alpha-quartz GeO2 in P3121, Hf on Ge's site next to Si on Ge's site, charge +1, spin 1/2, about C1 symmetry, nucleus: O with 1 Si at 1.69 Å and 1 Hf at 2.10 Å, with the most spin / HSE06 hybrid DFT (remark: HSE06, which gave the structure, may spread the hole too far) / ¹⁷O isotropic hyperfine coupling constant: -44.9 MHz / axial component of the ¹⁷O hyperfine tensor, (A∥ − A_iso)/2: -115 MHz / ¹⁷O CQ: -12.6 MHz / EFG asymmetry parameter η: 0.51 / spin-up minus spin-down electron count in the atom's Voronoi cell: 0.759 electrons / s-orbital spin population in the atom's PAW sphere: 0.011 electrons
GaN, Li_{Ga}-O_{N} associate, charge +1, spin 1, about C1 symmetry, nucleus: O with 1 Li at 1.91 Å and 3 Ga at 1.95 to 1.98 Å, part of the defect, 3.45 Å from the atom with the most spin / HSE06 hybrid DFT / ¹⁷O isotropic hyperfine coupling constant: -0.09 MHz / axial component of the ¹⁷O hyperfine tensor, (A∥ − A_iso)/2: -0.44 MHz / ¹⁷O CQ: 4.01 MHz / EFG asymmetry parameter η: 0.01 / spin-up minus spin-down electron count in the atom's Voronoi cell: 0.006 electrons / Np↑ − Np↓ in the atom's PAW sphere: 0.006 electrons
rutile TiO₂, Zn_{Ti} center, charge -1, spin 1/2, about Cs symmetry, nucleus: O with 2 Ti at 2.09 Å and 1 Zn at 2.11 Å, with the most spin / DD-PBE0 on HSE06 geometries (remark: this charge is never the stable one) / ¹⁷O isotropic hyperfine coupling constant: -40.4 MHz / axial component of the ¹⁷O hyperfine tensor, (A∥ − A_iso)/2: -123 MHz / ¹⁷O CQ: -13.3 MHz / spin-up minus spin-down electron count in the atom's Voronoi cell: 0.835 electrons
monoclinic ZrO2 in P21/c, Tc on Zr's site, charge -1, spin 1, about C1 symmetry, nucleus: O with 3 Zr at 2.09 to 2.16 Å, 2.71 Å from the atom with the most spin / DD-PBE0 on HSE06 geometries / ¹⁷O isotropic hyperfine coupling constant: -13.1 MHz / axial component of the ¹⁷O hyperfine tensor, (A∥ − A_iso)/2: -2.64 MHz / ¹⁷O CQ: 1.48 MHz / spin-up minus spin-down electron count in the atom's Voronoi cell: 0.040 electrons
β-Ga2O3 in C2/m, Fe on Ga's site next to S on O's site, charge +2, spin 5/2, on the O site with 3 Ga at a mean 1.91 Å and the Ga site with 6 O at a mean 2.00 Å, about C1 symmetry, nucleus: O with 2 Ga at 1.84 to 1.96 Å and 1 Fe at 1.94 Å, 1.94 Å from the atom with the most spin / PBEsol on HSE06 geometries / ¹⁷O isotropic hyperfine coupling constant: -13.8 MHz / axial component of the ¹⁷O hyperfine tensor, (A∥ − A_iso)/2: -1.95 MHz / ¹⁷O CQ: 4.09 MHz / spin-up minus spin-down electron count in the atom's Voronoi cell: 0.186 electrons
polar orthorhombic HfO₂ in Pca2₁, Ti_{Hf}-Hᵢ associate, charge -3, spin 1, about C1 symmetry, nucleus: O with 2 Hf at 1.99 to 2.06 Å and 1 Ti at 2.21 Å, 2.21 Å from the atom with the most spin / HSE06 hybrid DFT (remark: the electron may be partly the host's own) / ¹⁷O isotropic hyperfine coupling constant: 1.56 MHz / axial component of the ¹⁷O hyperfine tensor, (A∥ − A_iso)/2: -0.65 MHz / ¹⁷O CQ: 1.31 MHz / EFG asymmetry parameter η: 0.74 / spin-up minus spin-down electron count in the atom's Voronoi cell: 0.035 electrons / Np↑ − Np↓ in the atom's PAW sphere: 0.002 electrons
alpha-quartz SiO₂ in P3₂21, Ga_{Si}-S_{O} associate, charge 0, spin 1/2, about C1 symmetry, nucleus: O with 2 Si at 1.62 Å, 3.08 Å from the atom with the most spin / PBEsol on HSE06 geometries / ¹⁷O isotropic hyperfine coupling constant: -12.1 MHz / axial component of the ¹⁷O hyperfine tensor, (A∥ − A_iso)/2: -4.81 MHz / ¹⁷O CQ: -5.04 MHz / spin-up minus spin-down electron count in the atom's Voronoi cell: 0.034 electrons
α-Al2O3 in R-3c, interstitial Ni, charge +3, spin 1/2, about Ci symmetry, nucleus: O with 1 Ni at 1.85 Å and 4 Al at 1.91 to 2.17 Å, 1.85 Å from the atom with the most spin, mean of 2 alike / HSE06 hybrid DFT / ¹⁷O isotropic hyperfine coupling constant: -10.8 MHz / axial component of the ¹⁷O hyperfine tensor, (A∥ − A_iso)/2: -0.99 MHz / ¹⁷O CQ: -4.69 MHz / EFG asymmetry parameter η: 0.58 / spin-up minus spin-down electron count in the atom's Voronoi cell: -0.005 electrons / s-orbital spin population in the atom's PAW sphere: 0.001 electrons
HfZrO₄ in Pc, W_{Hf}-Oᵢ associate, polar orthorhombic phase, Hf and Zr in alternate (001) planes, charge +1, spin 1/2, about C1 symmetry, nucleus: O with 1 W at 2.04 Å, 2 Zr at 2.15 to 2.34 Å and 1 Hf at 2.49 Å, 2.57 Å from the atom with the most spin / DD-PBE0 on HSE06 geometries (remark: this charge is never the stable one) / ¹⁷O isotropic hyperfine coupling constant: -3.17 MHz / axial component of the ¹⁷O hyperfine tensor, (A∥ − A_iso)/2: -3.06 MHz / ¹⁷O CQ: -2.92 MHz / spin-up minus spin-down electron count in the atom's Voronoi cell: 0.013 electrons
tetragonal SrTiO3 in I4/mcm, Os on Ti's site, charge +1, spin 3/2, about C1 symmetry, nucleus: O with 1 Os at 1.95 Å, 1 Ti at 2.00 Å and 2 Sr at 2.69 to 2.78 Å, 1.95 Å from the atom with the most spin / PBEsol on HSE06 geometries (remark: some of the distortion may be the host's own) / ¹⁷O isotropic hyperfine coupling constant: -0.08 MHz / axial component of the ¹⁷O hyperfine tensor, (A∥ − A_iso)/2: 3.27 MHz / ¹⁷O CQ: -3.34 MHz / spin-up minus spin-down electron count in the atom's Voronoi cell: 0.143 electrons
wurtzite ZnO in P63mc, Ag on Zn's site next to a vacancy of Zn, charge +1, spin 1, about C1 symmetry, nucleus: O with 3 Zn at 1.92 to 1.93 Å, 3.45 Å from the atom with the most spin / r2SCAN on HSE06 geometries (remark: the ground state is unsure; in a test radical the isotropic part was over 25% off the all-electron value) / ¹⁷O isotropic hyperfine coupling constant: -7.30 MHz / axial component of the ¹⁷O hyperfine tensor, (A∥ − A_iso)/2: -7.93 MHz
MgO, Tc_{Mg} center, charge +3, spin 1, about D4h symmetry, nucleus: O with 6 Mg at 2.04 to 2.14 Å, 4.67 Å from the atom with the most spin, mean of 8 alike / DD-PBE0 on HSE06 geometries / ¹⁷O isotropic hyperfine coupling constant: -0.18 MHz / axial component of the ¹⁷O hyperfine tensor, (A∥ − A_iso)/2: -0.18 MHz / ¹⁷O CQ: -0.29 MHz / spin-up minus spin-down electron count in the atom's Voronoi cell: 0.001 electrons
4H-SiC in P6₃mc, O_{C}-Ti_{Si} associate, 4H polytype, charge +1, spin 1/2, on the hexagonal site of C and the quasi-cubic site of Si, about Cs symmetry, nucleus: O with 3 Si at 1.90 to 1.92 Å and 1 Ti at 2.13 Å, part of the defect, 2.13 Å from the atom with the most spin / r2SCAN on HSE06 geometries (remark: in a test radical the isotropic part was over 25% off the all-electron value) / ¹⁷O isotropic hyperfine coupling constant: -7.85 MHz / axial component of the ¹⁷O hyperfine tensor, (A∥ − A_iso)/2: -2.85 MHz
hafnon (HfSiO₄), Co_{Hf} center, charge +1, spin 3, about C1 symmetry, nucleus: O with 1 Si at 1.67 Å and 1 Hf at 2.15 Å, 2.86 Å from the atom with the most spin / DD-PBE0 on HSE06 geometries (remark: a lower, rearranged state exists; the ground state is unsure) / ¹⁷O isotropic hyperfine coupling constant: -8.34 MHz / axial component of the ¹⁷O hyperfine tensor, (A∥ − A_iso)/2: -19.7 MHz / ¹⁷O CQ: -12.7 MHz / spin-up minus spin-down electron count in the atom's Voronoi cell: 0.749 electrons
sinoite (Si₂N₂O), F_{O}-P_{Si} associate, charge -1, spin 1/2, about C1 symmetry, nucleus: O with 2 Si at 1.59 to 1.62 Å, 2.84 Å from the atom with the most spin / PBEsol on HSE06 geometries (remark: this charge is never the stable one) / ¹⁷O isotropic hyperfine coupling constant: -24.4 MHz / axial component of the ¹⁷O hyperfine tensor, (A∥ − A_iso)/2: -6.29 MHz / ¹⁷O CQ: -5.05 MHz / spin-up minus spin-down electron count in the atom's Voronoi cell: 0.051 electrons
c-In₂O₃, Tc_{In} center, charge +1, spin 3/2, on the In site with 6 O at a mean 2.18 Å, about S6 symmetry, nucleus: O with 4 In at 2.15 to 2.20 Å, 4.51 Å from the atom with the most spin, mean of 6 alike / DD-PBE0 on HSE06 geometries / ¹⁷O isotropic hyperfine coupling constant: -0.32 MHz / axial component of the ¹⁷O hyperfine tensor, (A∥ − A_iso)/2: -0.13 MHz / ¹⁷O CQ: 1.17 MHz / spin-up minus spin-down electron count in the atom's Voronoi cell: 0.002 electrons